DFT results

Calculations on La₂RuIr₃Ge₄ (P4̄m2) with DFT (r2SCAN) yield a magnitude of CQ(Ru) of 58.2 MHz and a highest ν_NQR(Ru) of 17.5 MHz.

Calculations on MgGa2Se2S2 (R-3m) with r2SCAN+SOC yield a relaxation-time-normalized electrical conductivity of the undoped crystal at 900 K of 0.00012 ×10¹⁸ per Ω m s.

Calculations on TiCoNi (P3̄m1) with DFT (r2SCAN) yield a Curie point Tc of 321 K, a mean-field ordering temperature of 421 K, a paramagnetic Curie temperature θp of 421 K, a stiffness constant D in the magnon dispersion E = Dq² of 675 meV Å² and an exchange stiffness of 8.8 pJ/m.

Calculations on a substitutional W impurity at the Nb site in Ba₃ZnNb₂O₉ (barium zinc niobium oxide) (P3̄m1) (growth conditions giving the lowest defect formation energy) with r2SCAN with HSE06 band edges (remark: further charges may be stable) yield a formation energy for EF in the middle of the band gap of -1.12 eV.

With DFT (r2SCAN), we obtain for Ba₃Rh₂IrO₉ (R3̄m) a main component Vzz of the EFG tensor at Ir of 35.4 ×10²¹ V/m², an EFG asymmetry (Ir) of 0.00, a magnitude of CQ(Ir) of 698 MHz and a highest ν_NQR(Ir) of 349 MHz.

With r2SCAN shifted to the HSE06 gap, we obtain for PuClF (P6̄m2) an absorption coefficient at 589 nm from direct transitions of 23 per μm.

Calculations on La₃Ag₃Au (Imm2) with DFT (r2SCAN) yield a main component Vzz of the EFG tensor at Au of 27.6 ×10²¹ V/m², an EFG asymmetry (Au) of 0.13, a magnitude of CQ(Au) of 365 MHz and a highest ν_NQR(Au) of 183 MHz.

Calculations on LiBaP (P63/mmc) with r2SCAN+SOC yield an undoped electrical conductivity over relaxation time along the a axis at 600 K of 2.2e-05 ×10¹⁸ per Ω m s and a σcc/τ at zero doping and T = 600 K of 1.8e-05 ×10¹⁸ per Ω m s.

With r2SCAN+U, we obtain for EuY₂F₈ (Cm) a Curie point Tc of 0.18 K, a mean-field ordering temperature of 0.65 K, a paramagnetic Curie temperature θp of 0.65 K and a width of the magnon spectrum of 0.095 meV.

With HSE06+SOC, we obtain for holes in half-Heusler TiPtGe a 600 K Seebeck coefficient when doped to 1e+18 carriers per cubic centimeter of 688 uV/K, a 600 K Seebeck coefficient when doped to 1e+19 carriers per cubic centimeter of 490 uV/K, a 600 K Seebeck coefficient when doped to 1e+20 carriers per cubic centimeter of 296 uV/K and a 600 K Seebeck coefficient when doped to 1e+21 carriers per cubic centimeter of 127 uV/K.

Calculations on tetragonal MgH₂(100) covered by orthorhombic Bi₂MoO₆(110) with r2SCAN+rVV10 yield a dipole potential step across the interface of -0.83 eV.

Calculations on RbKBiF₆ (P3̄1c) with hybrid DFT (HSE06) yield a calculated band gap of 1.54 eV.

With DFT (r2SCAN), we obtain for YSc2Cu (Cmcm) a main component Vzz of the EFG tensor at Y of -5.81 ×10²¹ V/m², an EFG asymmetry (Y) of 0.16, a main component Vzz of the EFG tensor at Sc of 1.68 ×10²¹ V/m², an EFG asymmetry (Sc) of 0.05, a magnitude of CQ(Sc) of 8.95 MHz and a highest ν_NQR(Sc) of 1.92 MHz.

Calculations on Ni₃Rh₄Si (I4/mmm) with r2SCAN+SOC yield a Rh orbital moment for magnetization along the c axis of 0.008 μ_B and a mL(Rh) with spins along the a direction of 0.016 μ_B.

With DFT (r2SCAN), we obtain for the 197Au Mössbauer effect in Ba₂Au₆GaSi₂ (R3̄m) a quadrupole splitting (QS) at the Au site of -4.01 mm/s, a main component Vzz of the EFG tensor at Au of -37.5 ×10²¹ V/m² and an EFG asymmetry (Au) of 0.21.

Calculations on CaAu₄Zn₂ (I4/mmm) with DFT (r2SCAN) yield a magnitude of CQ(Au) of 211 MHz and a highest ν_NQR(Au) of 106 MHz.

Calculations on Ba₃SrSn₂ (Ibam) with r2SCAN+SOC (remark: The undoped crystal's own electrons and holes change the coefficient by 10 μV/K or more up to 10¹⁸ per cm³ at 300 K, up to 10¹⁹ at 600 K and up to 10²⁰ at 900 K, and the second set's often at heavier doping and lower temperature too. Those values hang on the gap, and on giving electrons and holes the same relaxation time. r2SCAN usually makes a gap too narrow) yield a Seebeck coefficient at zero doping and T = 900 K of 9 uV/K.

With r2SCAN shifted to the HSE06 gap, we obtain for NaGaGe (P6₃/mmc) an absorption coefficient at 589 nm from direct transitions of 44 per μm.

With r2SCAN with HSE06 band edges, we obtain for a substitutional W impurity at the Sb site in double perovskite Sr₂YSbO₆ (remark: further charges may be stable) a donor level (+/0) above Ev of 4.30 eV, a donor level (+/0) below Ec of 1.47 eV and an acceptor level (0/−) below Ec of 0.91 eV.

With DFT (r2SCAN), we obtain for the 193Ir Mössbauer spectrum of Tb5Ir4Ge10 (P4/mbm) a quadrupole splitting (QS) at the Ir site of -1.54 mm/s, a main component Vzz of the EFG tensor at Ir of -8.84 ×10²¹ V/m² and an EFG asymmetry (Ir) of 0.92.

Calculations on TiV₅Ga₂ (P4̄m2) with r2SCAN+SOC yield a magneto-crystalline anisotropy energy E_MCA of 0.017 meV per magnetic atom.

With r2SCAN with HSE06 band edges, we obtain for a substitutional Cl impurity at the O site in orthorhombic calcium titanium trioxide (Wyckoff position 4c at (0.48, 0.25, 0.58), growth conditions giving the defect its lowest formation energy) (remark: further charges may be stable; By its imaginary polar vibration the perfect crystal would distort at 0 K, and these numbers are for the undistorted form) a formation energy for EF in the middle of the band gap of 0.40 eV.

Calculations on Ba₇Pd₄Au (Cm) with DFT (r2SCAN) yield a main component Vzz of the EFG tensor at Au of 8.37 ×10²¹ V/m², an EFG asymmetry (Au) of 0.45, a magnitude of CQ(Au) of 111 MHz and a highest ν_NQR(Au) of 57.1 MHz.

With HSE06+SOC, we obtain for electron transport in 4H-germanium (P6₃/mmc) a 300 K Seebeck coefficient when doped to 1e+19 carriers per cubic centimeter of -130 uV/K, a 300 K Seebeck coefficient when doped to 1e+20 carriers per cubic centimeter of -107 uV/K and a 300 K Seebeck coefficient when doped to 1e+21 carriers per cubic centimeter of -37 uV/K.

Calculations on Rb2CuV2O4(PO4)2 (P21/c) with DFT (r2SCAN) yield a u_rms(Rb) along a at 298 K of 0.153 Å, an rms displacement u_rms of Rb along [010] at T = 298 K of 0.140 Å, a square root of the c-axis mean-square displacement (MSD) of Rb at 298 K of 0.157 Å, a u_rms(Cu) along a at 298 K of 0.080 Å, an rms displacement u_rms of Cu along [010] at T = 298 K of 0.095 Å and a square root of the c-axis mean-square displacement (MSD) of Cu at 298 K of 0.100 Å.

Calculations on La₂CeAu₂Zn₂Si₄ (Immm) with DFT (r2SCAN) yield an EFG asymmetry (La) of 0.68, a highest ν_NQR(La) of 3.95 MHz, a main component Vzz of the EFG tensor at Au of 29.7 ×10²¹ V/m² and an EFG asymmetry (Au) of 0.21.

With r2SCAN+SOC, we obtain for Fe4AlGe (Pmc21) a μ_orb of Al (spins ∥ b) of -0.001 μ_B and a mL(Al) with spins along the a direction of -0.002 μ_B.

With r2SCAN+U+rVV10, we obtain for HgMnBr₄ (R3̄m) a Curie point Tc of 2.7 K.

With r2SCAN+SOC, we obtain for V2Ru3Si (Cmmm) a magnetocrystalline anisotropy constant of 0.018 MJ/m³ and a magneto-crystalline anisotropy energy E_MCA of 0.0059 meV per magnetic atom.

Calculations on a substitutional La impurity at the Ba site in Ba₃(BO₃)P (P6₃/mmc) (Wyckoff site 2b, x = 0, y = 0, z = 0.25, growth conditions minimizing the defect formation energy) with r2SCAN with HSE06 band edges (remark: further charges may be stable) yield a formation energy for EF in the middle of the band gap of 0.13 eV.

Calculations on MoCr₂Ir₅ (Fmm2) with r2SCAN+SOC yield a mL(Cr) with spins along the a direction of 0.080 μ_B.

Calculations on La₂Ir₂Au (Immm) with DFT (r2SCAN) yield an EFG asymmetry (La) of 0.58, a main component Vzz of the EFG tensor at Ir of 31.8 ×10²¹ V/m² and an EFG asymmetry (Ir) of 0.53.